First-principles data

1. Ta2PdSi2 (space group Immm): PET-OMAD-S (machine-learned potential) lowest zone-centre optic mode frequency (negative when imaginary) 77.60 1/cm
2. ordered MgSe0.25Te0.75 (space group Pm, #6): PBEsol+D3 E_form -0.90 eV per atom
3. ordered GaAs0.4Sb0.6 (space group Imm2, #44): LDA (remark: doubtful: it includes the strain energy of another functional's geometry) E_form -0.18 eV per atom
4. ordered Zr0.5Ti0.5V5 (space group C2/m, #12): HSE06 calculated band gap Eg 0.00 eV
5. TiSi2C3 (space group P3m1, #156), 5 GPa: r²SCAN (remark: without LO-TO splitting) highest optical phonon frequency at Γ 859 1/cm
6. Zr3SiSe (space group Cmcm), +2.4% biaxial strain in the (001) plane, other dimensions held: MACE-MPA-0 (machine-learned potential) (remark: without LO-TO splitting) highest optical phonon frequency at Γ 303 1/cm
7. La2CdCuSi2 (space group P-6m2): r²SCAN+D4 electronic DOS in a window of about ±0.2 eV centered on the Fermi energy 0.726 states/eV per atom
8. AlW2Sb3 (space group P-4m2, #115): MACE-MPA-0 (machine-learned potential) (remark: doubtful: the cell is unstable against strain in DFT) elastic constant C44 74.95 GPa, ν (Hill average) 0.380
9. AgZnCa4 (space group I422, #97): PBEsol calculated band gap Eg 0.00 eV
10. Sn2AgYS4 (space group P2/m, #10): PBEsol elastic Debye temperature θD 266.4 K
11. SnSe2O6 (space group P21/c, #14): MACE-MPA-0 (machine-learned potential) average volume per atom 16.2 Å^3/atom
12. ScKFr2Br2Cl4 (space group I4/mmm, #139): r²SCAN E_form -2.32 eV per atom